First-principles data

compound, space group, functional, remark, energy per atom referenced to the P6222 structure [meV atom⁻¹]
low cristobalite (silicon dioxide), -, PBEsol+D3(BJ), doubtful: it includes the strain energy of another functional's geometry, 0.94
fluorite-type SnO2, Fm-3m, DFT-PBEsol, doubtful, -252.2
SiSe2 (silicon diselenide), P4_2/mnm, DFT (LDA), doubtful: it includes the strain energy of another functional's geometry, -28.89
WSi2 (tungsten disilicide), Fm-3m, DFT-r2SCAN, doubtful: it includes the strain energy of another functional's geometry, 834.0
rutile (titania), -, Buckingham (force field), -, -517.9